Simulation summary

CrClBr2 (C2/m), sheet, 1 layer | rev-vdW-DF2 | E$_{f}$: -1.05 eV per atom
InZrTe (I4/mmm, No. 139) | r²SCAN+SOC (remark: doubtful: it includes the strain energy of another functional's geometry) | E$_{f}$: -0.69 eV per atom
Au$_{2}$Y$_{2}$Sr$_{2}$SeS$_{5}$ (Pm, No. 6) | SOGGA11 | E$_{f}$: -1.47 eV per atom
InHg$_{2}$AuS$_{4}$ (Pmn2$_{1}$, No. 31) | HSE06 | E$_{f}$: -0.32 eV per atom
Cu$_{4}$Au$_{5}$Ge (P4/mmm, No. 123) | BEEF-vdW (remark: doubtful: it includes the strain energy of another functional's geometry) | E$_{f}$: 0.02 eV per atom
Zn$_{4}$Cd$_{2}$S$_{2}$Te$_{3}$Se (C2, No. 5) | r²SCAN | E$_{f}$: -0.52 eV per atom
CuZnRu$_{2}$Sc$_{8}$ (I4/mmm, No. 139) | r²SCAN-L (remark: doubtful: it includes the strain energy of another functional's geometry) | E$_{f}$: -0.32 eV per atom
La2NiSn4 (Amm2) | r²SCAN | E$_{f}$: -0.72 eV per atom
TaNb$_{5}$Ge$_{4}$ (P4/m, No. 83) | MS-PBEl (remark: doubtful: it includes the strain energy of another functional's geometry) | E$_{f}$: -0.49 eV per atom
Ga$_{3}$AlLa$_{4}$ (C2/m, No. 12) | LDA (remark: doubtful: it includes the strain energy of another functional's geometry) | E$_{f}$: -0.54 eV per atom
Ni$_{3}$Rh (Pmmn, No. 59) | GAM (remark: doubtful: it includes the strain energy of another functional's geometry) | E$_{f}$: 0.00 eV per atom
Ga$_{3}$Zn$_{6}$Sr$_{2}$ (P-62m, No. 189) | PBEsol | E$_{f}$: -0.26 eV per atom